Computed values

Calculations on Au5In2Ge2 [C2/m] with r2SCAN yield a permittivity at 633 nm (ε1) of -16 and a permittivity at 633 nm (ε2) of 21.
With r2SCAN, we obtain for NiV2Se4 [C2/m] (remark: With all its spins parallel, the crystal lies 20 meV per spin above this order in r2SCAN, which is far more than in the model. So its spins don't follow the model, and none of these values can be relied on) a Curie Weiss temperature of 372 K.
With r2SCAN, we obtain for AgGa5Bi [P4/mmm] a permittivity at 633 nm (ε1) of -34 and a permittivity at 633 nm (ε2) of 23.
Calculations on MgVF5 [P2_1/c] with r²SCAN+U shifted to the HSE06 gap yield a refractive index at 589 nm (along c) of 1.45, a refractive index at 589 nm (perpendicular to the bc plane) of 1.50 and a refractive index at 589 nm (along b) of 1.51.
With r2SCAN, we obtain for Sr4Pt3Ge [Pmm2] a bulk modulus of 48 GPa.
With r2SCAN, we obtain for YPt3Al2 [P6_3/mmc] a volume of 17.1 Å³/atom.
Calculations on Cu6FeGeSe8 [F-43m] with r2SCAN yield a states at the Fermi level per eV per atom of its element (Cu 3d) of 0.62, a states at the Fermi level per eV per atom of its element (Fe 3d) of 0.50, a states at the Fermi level per eV per atom of its element (Ge 4s) of 0.009, a states at the Fermi level per eV per atom of its element (Ge 4p) of 0.030 and a states at the Fermi level per eV per atom of its element (Se 4p) of 0.72.
With r2SCAN, we obtain for zirconium titanate [P2_1/c] an electron mass (along c) of 0.61 m_e, an electron mass (along b) of 1.5 m_e and an electron mass (normal to the bc plane) of 6.7 m_e.
With r2SCAN, we obtain for Zr3Ga [Pm-3n] a magnetisation of 0.037 T and a spin polarisation at Fermi level of 34 %.
Calculations on Ba3Ag4Zn2 [C2/m] with r2SCAN yield an elastic constant (C44) of 12.0 GPa, an elastic constant (C55) of 12.4 GPa, an elastic constant (C66) of 12.2 GPa, an elastic constant (C15) of -5.1 GPa, an elastic constant (C25) of -6.5 GPa and an elastic constant (C35) of -5.2 GPa.
Calculations on Au6Zn12Ga [R-3] with r2SCAN yield a resistivity times mean free path along worst axis of 20.0 ×10⁻¹⁶ Ω m².
With HSE06, we obtain for Li3Ni3IO8 [R-3m] a calculated least direct gap of 2.72 eV and a calculated band gap with spin-orbit coupling of 2.71 eV.